At the rev-vdW-DF2 level, monoclinic NiBi$_2$ [C2/m] (uniaxial [001] strain of +2.4%) shows a cell volume per atom of 25.2 Å3/atom.
According to r2SCAN meta-GGA, NbZrN [P4/nmm] has an E$_f$ of -0.89 eV per atom.
According to DFT-LDA, trigonal CaInAlF$_6$ [P312] has an E$_f$ of -3.39 eV per atom.
At the DFT-LDA level, CsBrF6 [R-3m] (+2.25% biaxial strain in the (11-20) plane, other dimensions held) shows a theoretical band gap E$_g$ of 3.47 eV.
According to SOGGA, cubic ordered Al$_{0.5}$Ga$_{0.5}$Co [Fm$\bar{3}$m] (remark: without LO-TO splitting) has a highest Γ-point phonon frequency of 351 cm⁻¹.
According to HSE06 hybrid DFT, monoclinic WZrSi$_2$ [P2$_1$/m] (at the lattice parameters of WTiSi$_2$) has a density of states N(E) averaged over approximately E$_F$ ± 0.2 eV of 0.201 states/eV per atom.
At the DFT (PBEsol) level, rhombohedral Zr$_6$AlO [R$\bar{3}$] shows an E$_f$ of -0.81 eV per atom.
At the MVS level, rhombohedral PdAu$_2$Sn$_4$ [R$\bar{3}$m] shows a density of states N(E) averaged over approximately E$_F$ ± 0.2 eV of 0.375 states/eV per atom.